crystal & case & theory & remark & result \\
\hline
amorphous InGaZnO_x (In/Ga/Zn molar ratio 1/4/1) & random atom, defectless & HSE06 ΔSCF on r2SCAN geometries & not checked against measurements; a learned potential made the glass & O 1s core-level binding energy shift relative to the O average in the defect-free film, averaged over the 3 sites bonded to 2 Ga and 1 Zn 0.21 eV; O 1s BE shift vs. the defect-free film's O mean (average of the 7 sites with 3 Ga as bonded neighbors) 0.12 eV; O 1s core-level binding energy shift relative to the O average in the defect-free film, averaged over the 3 sites bonded to 1 In and 2 Ga 0.06 eV; mean shift in Zn 2p core-electron binding energy (ΔCEBE) across 4 sites, measured from the zinc average in the defect-free film 0.30 eV; Zn 2p core-level binding energy shift relative to the Zn average in the defect-free film (minimum over 4 sites) 0.03 eV; highest Zn 2p core-level shift among 4 sites, relative to the mean Zn 2p binding energy of the defect-free film 0.66 eV \\
amorphous InGaZnO4 of low density (5.24 g/cm³) & O atom (bonded to 2 In and 1 Zn; to 3 In and 1 Zn without the defect; 3.07 Å from the defect) at an O vacancy (charge +2; the missing O was bonded to 1 In, 1 Ga and 1 Zn; nearest metals Zn at 2.2 Å, Ga at 3.0 Å, Zn at 3.4 Å, In at 3.4 Å and Zn at 3.4 Å) & HSE06 on r2SCAN geometries & such values missed their lab check; a learned potential made the glass; the structure isn't a minimum in HSE06; includes a lasting rearrangement of the glass & nuclear quadrupole coupling constant C_Q of ¹⁷O 5.37 MHz \\
reaction CH$_{3}$OH* + F* → CH$_{3}$O* + HF* on the Ru(0001) surface & - & RPBE//rev-vdW-DF2 & not checked against measurements & reaction energy at infinite separation of the adsorbed species 0.11 eV \\
In$_{2}$O$_{3}$ with an amorphous structure & O atom (bonded to 3 In at 2.03 to 2.11 Å), defect-free quenched configuration #2 & r2SCAN with semicore states & such values missed their lab check; a learned potential made the glass & nuclear quadrupole coupling constant C_Q of ¹⁷O 3.61 MHz \\
Ar–Re pair (neutral atoms, isolated) & lowest unrestricted SCF solution located & scalar-relativistic r2SCAN & - & net number of unpaired electrons at 0.3 Å 1; net number of unpaired electrons at 0.35 Å 1; net number of unpaired electrons at 0.4 Å 1; net number of unpaired electrons at 0.45 Å 1; net number of unpaired electrons at 0.5 Å 1; net number of unpaired electrons at 0.6 Å 1 \\
antiparallel stack of one upper PtS$_{2}$ layer and one lower GaS layer with the AbbA BaC stacking pattern & bottom-up stacking notation, uppercase anions, strained into a commensurate 1×1 cell & optB86b-vdW & not checked against measurements & electrostatic potential difference (vacuum above minus vacuum below) -107.4 mV; wavenumber of the rigid-layer shear mode 15.2 cm^-1; rigid-layer breathing mode frequency 30.4 cm^-1 \\
one nickel atom on an unsupported, defect-free monolayer of GaSe & at the energy maximum along the penetration reaction coordinate & r2SCAN+rVV10 & - & distance from the sheet's mid-plane 0.88 Å; Bader charge of Ni -0.04 e; Hirshfeld spin population of Ni, N↑ − N↓ 0.00 μB; net spin moment 0 μB; closest Ni–Ga distance 2.22 Å; closest Ni–Se distance 2.54 Å \\
the reaction Ti(CH3CH(CH2)CH3)Br3* + H* → TiBr3* + CH3CH(CH3)CH3* on Al-terminated γ-TiAl(110) & - & rev-vdW-DF2 & this method missed its lab check; a much lower path may exist & activation barrier from reactants adsorbed at infinite separation 1.29 eV \\
two-HF pathway for In–O cleavage in the In(OH)$_{2}$(H$_{2}$O)-OIn(OH)$_{2}$(H$_{2}$O) model of In$_{2}$O$_{3}$ in aqueous solution & explicit solvation by 3 further H2O, 1 mol/L etchant with its constituents already together, a pathway other than the lowest identified, initiated by coordination of the new group to the metal & ωB97M-V/SMD//B3LYP-D4 & this method missed its lab check; the metal has fewer neighbors than in many solids, so may react far more easily than its film; the metal may hold too few waters; ωB97M-V's barriers on metals are below measured ones; forms with a further bridge, which can be much lower, were left out & free energy of activation ΔG$_{act}$ (25 °C, max. rise from reactants or any prior minimum) 42.4 kJ mol⁻¹ \\
interface between SiO$_{2}$ and Si(001) in model 3 & Si dangling bond (backed by three Si, a centre of the Pb family) with added SH near the interface, at a depth of 0.9 Å in the Si from interface 1 & r2SCAN & one site in one model; shallow levels aren't counted; a lower structure may be missing & charge state of lowest formation energy over the whole Si band gap 0.00 e \\
amorphous organosilica (SiCOH) with a quarter of its siloxane linkages replaced by Si-CH$_{2}$-Si (represented by Si$_{32}$C$_{16}$O$_{48}$H$_{32}$) & one N2 molecule, lowest-energy interstitial site of one cell, centre 3.25 Å from the nearest pristine host atom, shortest contact with the host N···H 2.98 Å & PBE0-D3(BJ) on r2SCAN+rVV10 geometries & not checked against measurements; the glass is a bond-switching model & solution energy (relative to the free gas, negative if bound) -0.27 eV \\
clean wurtzite ZnO(10$\bar{1}$0) surface & reaction Zn* + 2 iPrOH(g) → Zn vacancy holding 2 H + Zn(OiPr)2(g) at a top Zn atom (originally bonded to 3 O), cell area 1.34 nm² & RPBE//r2SCAN+rVV10 & r2SCAN+rVV10 missed its lab check on which materials etch & overall reaction energy per atom removed 0.45 eV \\
aqueous-phase reaction of the OH⁻ anion with the cyclic silicon nitride cluster Si(OH)$_{2}$NH(SiH$_{2}$NH)$_{2}$ that breaks the Si–N bond of Si(OH)$_{2}$-NH & 3 added explicit waters, c(etchant) = 1 mol/L, associative path instead of the lowest path located & ωB97M-V/SMD//B3LYP-D4 & this method missed its lab check; ωB97M-V's Si-N barriers are far below those from measured etch rates & free energy of activation ΔG$_{act}$ (25 °C, max. rise from reactants or any prior minimum) 54.6 kJ mol⁻¹ \\
the gas-phase ion-pair formation e⁻ + Ru(CO) → Ru⁻ + CO⁺ + e⁻ & - & r2SCAN-D4//ωB97X-D3(BJ) & not checked against measurements; an atom's spin-orbit lowering may be too small & thermodynamic threshold (T = 0 K) 15.42 eV \\
dissociation of adsorbed CHCCH into adsorbed CHC and CH on the Al-terminated RuAl(100) surface & - & harmonic transition-state theory on r2SCAN+rVV10//rev-vdW-DF2 & the same calculation in rev-vdW-DF2 missed its lab check on barriers & lg(k$_{fwd}$/s⁻¹) at 200 °C -1.1; lg(k$_{fwd}$/s⁻¹) at 300 °C 1.2; lg(k$_{fwd}$/s⁻¹) at 400 °C 2.9; log10 of the reverse rate coefficient in s⁻¹ per surface site at 300 °C, for unit coverages of the reacting species 9.6 \\
sapphire (Al$_{2}$O$_{3}$) & interstitial Ir, overall spin moment 0 μB when the defect charge is +3, 1 μB when it is +2, metastable arrangement when it is +3 & DD-r2SCAN & the same atoms are lower as another defect; such values missed their lab check & structural relaxation energy of the q = +3 state from the atomic positions of the q = +2 state 2.03 eV; S (q = +3, from the q = +2 geometry) 27; effective phonon frequency ħΩ for charge state +3 in the +3/+2 configuration coordinate diagram 69 meV; structural relaxation energy of the q = +2 state from the atomic positions of the q = +3 state 2.05 eV; S (q = +2, from the q = +3 geometry) 30; effective phonon frequency ħΩ for charge state +2 in the +3/+2 configuration coordinate diagram 63 meV \\